DFT results

[PBEsol on rescaled r2SCAN geometries] Si2Zr (No. 63), He_i migration (remark: not checked against measurements; reaching this path from the most stable site may cost more): activation energy for migration along [001] neglecting zero-point energy = 1.26 eV, energy barrier for [001] diffusion with zero-point vibrational energy from r2SCAN = 1.22 eV
[r2SCAN+rVV10 on rescaled r2SCAN geometries] NTi2 (No. 136), Cl_i migration, host N pushed off its site and replaced by Cl in the relaxed initial state (remark: not checked against measurements; the lowest interstitial has a host atom off its site, which may take a high barrier to reach; in the undisturbed crystal it would dissolve less, bind to vacancies more strongly and perhaps move faster; reaching this path from the most stable site may cost more): activation energy for migration along [001] neglecting zero-point energy = 0.25 eV, energy barrier for [001] diffusion with zero-point vibrational energy from r2SCAN = 0.23 eV